Simulation summary

GGA-PBEsol predicts that HfZrTi<sub>2</sub>S<sub>8</sub> in Pm, no. 6 has a volume of 18.2 Å³ per atom. GGA-PBEsol gives TiNiSi<sub>4</sub> in R-3m, no. 166 ([1-100] axis strained uniaxially by -1.5%) a volume of 14.4 Å³ per atom. MEAM (force field) predicts that MnFe<sub>2</sub> in P-3m1, no. 164 (biaxially strained by +1.5% in the (10-10) plane) has a volume of 12.2 Å³ per atom. GGA-PBE gives Ti<sub>4</sub>O<sub>5</sub> in I4/m, no. 87 a volume of 10.2 Å³ per atom.